First-principles data

[ωB97M-V//r2SCAN+rVV10] α-cristobalite SiO2(101) with 4.9 single silanols per nm², etch step (*CH2)2(*O)SiF + HF(g) + H2O(g) → (*CH2)(*O)SiF2 + *CH3 + H2O(g) (HF breaking the Si-C back bond, with H2O as the proton's relay; CH2 in place of two of the site's O neighbours), 1.63 nm² cell (remark: r2SCAN+rVV10 missed its lab check on barriers): reaction barrier with respect to the adsorbed reactant = 2.27 eV, ΔE_TS (relative to the separated reactants) = 1.05 eV, E_TS − E_products(ads) = 2.51 eV